According to HSE06 on r²SCAN+rVV10 geometries, wurtzite AlN alloyed with Sc at 33.3% of the cation sites ((0001) film, -2% biaxial strain, one Al32Sc16N48 SQS) (remark: this method missed its lab check) has a calculated VBM–CBM gap (counting any defect levels) of 4.8 eV.
At the HSE06 on r²SCAN+rVV10 geometries level, antipolar orthorhombic (Pbca) ZrO2 with Ta on 3.12% of the cation sites and N on 1.56% of the anion sites (stress-free, one quasi-random Zr31TaO63N cell) (remark: not checked against measurements) shows a calculated VBM–CBM gap (counting any defect levels) of 5.0 eV.
According to PBEsol, wurtzite GaN with Y on 33.3% of the cation sites (stress-free, one quasi-random Ga32Y16N48 cell) (remark: the same calculation in HSE06 missed its lab check) has a calculated VBM–CBM gap (counting any defect levels) of 1.8 eV.
At the HSE06 level, t-phase HfO2 (P42/nmc) doped with 12.5% Nb (cation-site basis) and 6.25% N (anion-site basis) (no applied stress, one SQS realization with cell contents Hf28Nb4O60N4) (remark: not checked against measurements; the tetragonal cell is distorted, and is tetragonal only on average) shows a calculated VBM–CBM gap (counting any defect levels) of 4.5 eV.
According to r²SCAN+rVV10, rock salt Ga0.75Sc0.25N with La on 8.33% of the cation sites (stress-free, one quasi-random Ga32Sc12La4N48 cell) (remark: the same calculation in HSE06 missed its lab check) has a calculated VBM–CBM gap (counting any defect levels) of 2.0 eV.
At the HSE06 on r²SCAN+rVV10 geometries level, a TiO2/SiO2 superlattice (rutile phase, (001) stacking) (period: 7 + 1 cation planes, stress: zero, space group: C2/m) (remark: not checked against measurements) shows a calculated VBM–CBM gap of 3.3 eV.
According to HSE06 on r²SCAN+rVV10 geometries, Mg/Ta co-doped rocksalt AlN with 8.33% Mg and 4.17% Ta on the cation sites (no applied stress, one SQS realization with cell contents Al42Mg4Ta2N48) (remark: this method missed its lab check) has a calculated VBM–CBM gap (counting any defect levels) of 2.9 eV.
According to HSE06 on r²SCAN+rVV10 geometries, wurtzite-type AlN with magnesium substituted on 8.33% and titanium on 8.33% of the cation sites (no applied stress, one SQS realization with cell contents Al40Mg4Ti4N48) (remark: this method missed its lab check) has a calculated VBM–CBM gap (counting any defect levels) of 3.2 eV.